LAK on r2SCAN geometries run on 3C-SiC (F-43m) with Te on 3.12% of the C sites (1.5×10²¹ cm⁻³), periodic array of neutral dopants, at the undoped r2SCAN lattice, no spin-orbit coupling (remark: not checked against measurements) finished: shift on doping of the lowest level into which the valence band edge splits = -0.767 eV, spectral weight of the lowest level into which the valence band edge splits = 11 %, shift on doping of the second-lowest level into which the valence band edge splits = 0.074 eV, spectral weight of the second-lowest level into which the valence band edge splits = 86 %
r2SCAN + Landauer transport run on P substituting for Ru at the Σ5 (310)[001] symmetric tilt grain boundary in CsCl-type RuAl, 1.18 solute atoms per nm² (remark: this method missed its lab check on pure metals' clean boundaries; may not be converged) finished: specific resistance added to the clean boundary's = -0.030 fΩ m², specific resistance = 2.37 fΩ m², mean electron reflection probability = 75.6 %, Landauer conductance per area = 0.3193 ×10¹⁵ S/m²
transition-state theory on r2SCAN+rVV10 run on bare ruthenium(0001), 1,3-diisopropylimidazol-2-ylidene adsorbed, 1.01 nm² cell, gas at 10 Pa (remark: crowded by its periodic images) finished: log10 of the equilibrium fractional coverage by the intact molecule, ignoring reactions (250 °C) = 0.0
r2SCAN+rVV10 run on α-cristobalite SiO2(101) surface with 4.9 single silanols/nm², etch step (*O)3SiF + COF2(g) → (*O)2SiF2 + *OCOF (COF2 breaking the Si-O back bond), 1.63 nm² cell (remark: not checked against measurements) finished: adsorption energy before reaction (negative if bound) = -0.49 eV, reaction energy (from the separated reactants to the product) = -0.01 eV, reaction energy (from the separated reactants to the product, at the best site found) = -0.22 eV
LAK on r2SCAN geometries run on amorphous indium gallium zinc oxide with an atomic ratio of In:Ga:Zn = 1:3:2, In atom (neighbours O at 2.10, 2.12, 2.15, 2.17, 2.25 and 2.32 Å; nearest metal Ga at 2.91 Å; 5.04 Å from the defect) at an O vacancy (charge +1; the missing O was bonded to 1 In, 1 Ga and 1 Zn; nearest metals Zn at 1.7 Å, Ga at 1.9 Å, In at 2.6 Å, Ga at 3.0 Å and Ga at 3.0 Å) (remark: a learned potential made the glass; this form is never the stable one in HSE06) finished: net s spin on the atom (in its PAW sphere) = 0.002 electrons, net p spin on the atom (in its PAW sphere) = 0.002 electrons, net d spin on the atom (in its PAW sphere) = 0.001 electrons
harmonic transition-state theory on RPBE//rev-vdW-DF2 run on the reaction MoBr4* → MoBr3* + Br* on Mo(110) precovered with 8.0 N per nm², 1.12 nm² cell (remark: an adsorbed state may be short-lived; the saddle has no imaginary mode on a rigid slab; the layer rearranges into a higher form than its reference, and a lower one may exist) finished: log10 of the backward rate constant in s⁻¹ (300 °C, per site at unit coverages) = 5.7
RPBE run on interstitial C at the metastable form of the coincidence interface of Al-terminated θ-CuAl2(001) with Ta-terminated WC-type TaN(0001), one solute atom per 1.08 nm², matched at 3:15 surface cells, rotated by 15°, TaN strained by 0.1% and -3.7% (remark: the same calculation in r2SCAN missed its lab check; an idealized interface, with no sites tried inside the TaN; the clean interface may be only metastable; the conductor would break within itself first; the fracture surfaces are metastable) finished: Rice-Wang change in the work of separation per solute atom (negative if embrittling) (solute on the TaN fracture surface) = -1.07 eV
scalar-relativistic LDA run on isolated neutral Cr–Ge atom pair, lowest electronic state found, classical scattering by the repulsive part of the potential, by centre-of-mass energy (remark: not checked against measurements) finished: momentum-transfer cross section (at 100 eV) = 3.61 Å², momentum-transfer cross section (at 300 eV) = 2.21 Å², momentum-transfer cross section (at 1000 eV) = 1.13 Å², momentum-transfer cross section (at 3000 eV) = 0.579 Å²
transition-state theory with Eckart tunneling on ωB97M-V//ωB97X-D3(BJ) run on gas-phase addition of H2 to MoO2Br2 to form MoH(O)(OH)Br2 (remark: not checked against measurements; may be far slower at low pressure) finished: log10 of the rate constant in cm³ molecule⁻¹ s⁻¹ (100 °C, high-pressure limit) = -35.4, log10 of the rate constant in cm³ molecule⁻¹ s⁻¹ (200 °C, high-pressure limit) = -30.8, log10 of the rate constant in cm³ molecule⁻¹ s⁻¹ (300 °C, high-pressure limit) = -27.6, log10 of the rate constant in cm³ molecule⁻¹ s⁻¹ (400 °C, high-pressure limit) = -25.2
r2SCAN+rVV10 run on tetragonal (P42/nmc) ZrO2 with Li on 6.25% of the cation sites and compensating vacancies on 4.69% of the O sites, stress-free, one quasi-random Zr30Li2O61 cell (remark: not checked against measurements) finished: shortest edge of the pseudocubic cell = 5.090 Å, middle edge of the pseudocubic cell = 5.091 Å, longest edge of the pseudocubic cell = 5.147 Å
r2SCAN+rVV10 run on non-crystalline Al2O3 carrying 7.2 fluorine atoms per nm² of surface, surface F atom (bonded to Al, and to Al of the adsorbate; 0.4 Å above the adsorbate-free surface's top heavy atom) beside intact adsorbed AlMe2Cl, coverage 0.90 per nm² (remark: one small patch, and a learned potential made the glass; the surface is metastable, as it has a lower form; a bond of the surface opens) finished: bond length F-Al = 1.75 Å, bond length F-Al (to the adsorbate) = 1.84 Å
r2SCAN+rVV10 run on otherwise Cl-terminated Si(001)-(2×1), reaction SiH3CH3(g) → SiH3* + CH3* (dissociative adsorption) at the two atoms of one dimer (bare Si and bare Si), 2.36 nm² cell (remark: its k-points omit Γ, so the gap may be too wide) finished: highest occupied level of the slab (before the step, relative to vacuum) = -6.06 eV, lowest unoccupied level of the slab (before the step, relative to vacuum) = -4.90 eV
r2SCAN+rVV10 run on polar o-phase (Pca21) ZrO2 (001) film with 6 layers of metal ions and vacuum on both sides, polar axis c, with 1 HF taken up on each face per 27 Å² cell, faces named by its polarization as cut (remark: not checked against measurements; the film left that phase as it relaxed, and what it became depends on the search) finished: change from the bulk in the spacing between cation layers 1 and 2 (counted from the polarization's positive face) = 4.1 %, change from the bulk in the spacing between cation layers 2 and 3 (counted from the polarization's positive face) = 4.2 %, change from the bulk in the spacing between cation layers 3 and 4 (counted from the polarization's positive face) = 4.1 %, change from the bulk in the spacing between cation layers 4 and 5 (counted from the polarization's positive face) = 4.1 %, change from the bulk in the spacing between cation layers 5 and 6 (counted from the polarization's positive face) = 4.3 %
r2SCAN+rVV10 on rescaled rev-vdW-DF2 geometries run on Pt substituting for one Si atom in the outermost atomic layer of Si-terminated PtSi(011), axes b < a < c (remark: the same calculation in rev-vdW-DF2 missed its lab check on pure metals) finished: substitution energy (Pt taken from solid Pt, Si returned to solid Si) = 1.31 eV, segregation energy (from the like site 5.1 Å deep, negative if this site is favored) = 0.13 eV
r2SCAN-D4/SMD//B3LYP-D4 run on reaction of F⁻(aq) with the low-k SiOCH model cluster Si(OH)3-CH3 that breaks the Si–C bond, 3 further explicit waters, etchant at 1 mol/L, associative path (remark: this method missed its lab check) finished: Gibbs energy of the reactant complex relative to the separated reactants (25 °C) = -1.7 kJ/mol, Gibbs energy of the first transition state relative to the separated reactants (Si-F forms, 25 °C) = 55.1 kJ/mol, Gibbs energy of the intermediate relative to the separated reactants (adduct, 25 °C) = 46.5 kJ/mol, Gibbs energy of the second transition state relative to the separated reactants (Si-C breaks and H transfer, 25 °C) = 144.9 kJ/mol, Gibbs energy of the product complex relative to the separated reactants (25 °C) = -71.3 kJ/mol
LAK on r2SCAN geometries run on amorphous indium gallium zinc oxide with an atomic ratio of In:Ga:Zn = 5:1:6, Zn atom (bonded to 4 O; 3.93 Å from the defect) at interstitial H (charge +1; as a hydroxyl; nearest metals Zn at 2.3 Å, In at 2.4 Å, In at 2.5 Å, Zn at 2.6 Å and In at 3.0 Å) (remark: such values missed their lab check; a learned potential made the glass) finished: quadrupole coupling C_Q of ⁶⁷Zn = 25.5 MHz
ωB97M-V//r2SCAN+rVV10 run on fluorinated β-Ga2O3(010) with 11.6 F/nm², reaction Ga* + 3 F* + 2 Hacnac(g) → Ga vacancy + GaF(acnac)2(g) + 2 HF(g) (acnac = 4-iminopent-2-en-2-olate) at a top Ga atom (originally bonded to 3 F and 2 O), 1.37 nm² cell (remark: r2SCAN+rVV10 missed its lab check on which materials etch; the surface is metastable, as it has a lower form) finished: overall reaction energy per atom removed = 3.68 eV
ωB97M-V/C-PCM//B3LYP-D4 run on aqueous cleavage of the B-O bond of [B(OH)F2-OSiH3]⁻ (a cluster model of borosilicate glass) by HF with H3O⁺, 3 further explicit waters, etchant at 1 mol/L, its parts already together, dissociative path (remark: this method missed its lab check) finished: Gibbs energy barrier at 25 °C (largest rise from the reactants or any minimum reached first) = 32.7 kJ/mol, log10 of the Eyring rate per bond in s⁻¹ (25 °C, 1 mol/L of preassociated etchant) = 7.1
LAK on r2SCAN geometries run on amorphous indium gallium zinc oxide with an atomic ratio of In:Ga:Zn = 4:2:3, O atom (bonded to 1 In and 2 Ga; 1.82 Å from the defect) at interstitial H (charge -1; as a hydroxyl; nearest metals Zn at 2.3 Å, Ga at 2.5 Å, Zn at 2.6 Å, In at 2.8 Å and Zn at 2.9 Å) (remark: such values missed their lab check; a learned potential made the glass; it may ionize in a larger cell; metals trap two of the electrons, and in HSE06 such forms are almost never as stable as charge +1; includes a lasting rearrangement of the glass) finished: quadrupole coupling C_Q of ¹⁷O = 4.52 MHz
PBE0-D3(BJ)//ωB97X-D3(BJ) run on gaseous Sn(OH)3, name: trihydroxotin (remark: not checked against measurements) finished: vertical ionization energy = 9.03 eV, adiabatic ionization energy = 8.07 eV, vertical electron affinity = 2.11 eV, adiabatic electron affinity = 2.86 eV, anion vertical detachment energy = 3.42 eV
HISS run on interstitial O in amorphous InGaZnO4 (cooled at 270 K/ps), at a site where it rests at charge 0 as a peroxide ion, with O bonded to Zn at 1.91 Å, Zn at 1.98 Å, and O bonded to Ga at 1.91 Å, Zn at 2.16 Å (remark: a learned potential made the glass; not checked against measurements, and a related check on crystals missed; one site in one model) finished: transition level below conduction band (0/-2) = 1.50 eV, transition level above valence band (0/-2) = 2.06 eV
r2SCAN run on Rh (Fm-3m), Rh vacancy at the intrinsic (111) stacking fault finished: relaxation volume (far from the fault) = -5.0 Å³
transition-state theory on ωB97M-V//r2SCAN+rVV10 run on hydroxylated rutile-SnO2(110) carrying 4.7 terminal OH nm⁻² and 4.7 bridging OH nm⁻², reaction O-GaMe2* + H2O → O-GaMe(OH)* + CH4 (co-reactant's ligand exchange; following O-H* + GaMe3 → O-GaMe2* + CH4; the grafted Ga is bonded to one O and one OH of the surface), 1.29 nm² cell (remark: r2SCAN+rVV10 missed its lab check on barriers; sensitive to the slab's thickness) finished: log10 of the rate of crossing the barrier in s⁻¹ (from the gas at 1 Torr, per free site, 100 °C) = -6.2, log10 of the rate of crossing the barrier in s⁻¹ (from the gas at 1 Torr, per free site, 200 °C) = -4.3, log10 of the rate of crossing the barrier in s⁻¹ (from the gas at 1 Torr, per free site, 300 °C) = -3.1, log10 of the rate of crossing the barrier in s⁻¹ (from the gas at 1 Torr, per free site, 400 °C) = -2.1, log10 of the rate constant of crossing the barrier in s⁻¹ (from the adsorbed state, 100 °C) = -4.6, log10 of the rate constant of crossing the barrier in s⁻¹ (from the adsorbed state, 200 °C) = -0.8
CCSD(T)//PBE0-D3(BJ) run on the gas-phase reaction Al(CH3)2Br → Al(CH2)Br + CH4 (remark: the same calculation in ωB97M-V missed its lab check on main-group barriers) finished: activation enthalpy at 298 K (one step) = 335.9 kJ/mol
transition-state theory on rev-vdW-DF2//r2SCAN+rVV10 (no better than guessing on published processes) run on bare Mo(110) surface relative to amorphous SiO2 with 4.1 OH nm⁻², initial uptake of MoO2Br2 after the inhibitor aniline (100 Pa; a full layer wherever it stays), precursor at 10 Pa (remark: this method missed its lab check on sticking probabilities; first steps on ideal surfaces, not a film's selectivity; one patch of a glass that a learned potential made; the limits are for a further step that takes 1 s or no time; the slab has a lower form; this approach missed its lab check on selectivity) finished: lower limit of log10 of the uptake rate on Mo(110) over that on SiO2 (250 °C) = -8.5, lower limit of log10 of the uptake rate on Mo(110) over that on SiO2 (400 °C) = -6.6, lower limit of log10 of the uptake rate on Mo(110) over that on SiO2 (550 °C) = -5.4, upper limit of log10 of the uptake rate on Mo(110) over that on SiO2 (250 °C) = -5.3, upper limit of log10 of the uptake rate on Mo(110) over that on SiO2 (400 °C) = -4.2, upper limit of log10 of the uptake rate on Mo(110) over that on SiO2 (550 °C) = -3.4
HSE06 at r2SCAN's lattice run on β-Si3N4, Hf–Si defect pair (Hf_{Si}–Si_{N}), charge +3, Cs symmetry, local vibrational mode: the 3rd highest of 3 found about its light atoms, mostly of atoms other than the defect's Si, in a phonon gap (remark: its lab check passed, but had no case like this; further local modes may be missing; may lie within the host's longitudinal optical band) finished: harmonic wavenumber = 766 cm-1
r2SCAN+rVV10 run on amorphous porous organosilicate (SiCOH) with a 2:3 molar ratio of methyl groups to silicon (Si27C18O45H54 structural model), one Xe atom, at one cell's bottleneck, centred 2.52 Å from the nearest atom of the undisturbed glass, closest contact Xe to H 3.04 Å, at the transition state (remark: the glass is a bond-switching model; the top is approximate, as no saddle converged) finished: harmonic wavenumber of the guest with the glass held still (highest mode) = 40 cm-1, harmonic wavenumber of the guest with the glass held still (2nd highest mode) = 40 cm-1
RPBE-D3//r2SCAN+rVV10 run on HF adsorbed on AlN(10-10) with one NH2 on each top Al and one H on each top N, coverage 1.08 per nm², reacted: split into F (unbound) and H (on N), 1 F-H bond opened (remark: not checked against measurements) finished: reactive adsorption energy from the gas (negative if exothermic) = -1.02 eV
r2SCAN+rVV10 run on clean (111) surface of iridium, F atom (bonded to C; one of 2 alike) of intact adsorbed CF2, coverage 0.98 per nm² finished: bond length F-C = 1.36 Å, height above the adsorbate-free surface's top heavy atom = 2.5 Å
PBE0-D3(BJ)//ωB97X-D3(BJ) run on reaction GaH3(NH3)(g) + e⁻ → GaH2(NH3)(g) + H⁻(g) (remark: not checked against measurements) finished: thermochemical threshold energy at 0 K = 2.82 eV
r2SCAN run on zircon (ZrSiO4), vacancy–H defect pair (v_{O}–H_{i}), in its lowest form at each charge (remark: not checked against measurements) finished: lowest principal value of the elastic dipole (positive if it expands the crystal) (charge -3, Fermi level at the valence band top) = 3.0 eV, middle principal value of the elastic dipole (positive if it expands the crystal) (charge -3, Fermi level at the valence band top) = 9.6 eV, highest principal value of the elastic dipole (positive if it expands the crystal) (charge -3, Fermi level at the valence band top) = 16.0 eV
transition-state theory on r2SCAN+rVV10 run on bare Cu(111), reaction SiH3(NiPr2) → C6H16NSi* + H* (by C-H scission; SiH3(NiPr2) = (diisopropylamino)silane) at a full inhibitor layer of butanethiol (bound by BuSH → C4H9S* + ½ H2; 6.1 per nm²), 1.48 nm² cell, gas at 10 Pa (remark: not checked against measurements; a surface atom is drawn up, over an unknown barrier; from a constrained structure, not a true saddle; with estimated vibrations) finished: log10 of the prefactor of the reaction from the adsorbed state in s⁻¹ (250 °C) = 12.4, log10 of the rate constant of the reaction from the adsorbed state in s⁻¹ (250 °C) = -37.8